First-principles data

Calculations on CdZnGeS$_{4}$ (I$\bar{4}$) with r²SCAN yield a volume of 22.4 Å³/atom.
Calculations on the (102) surface of BiTa3O9 (Pnma) with r²SCAN yield a surface energy of 1.06 J/m2.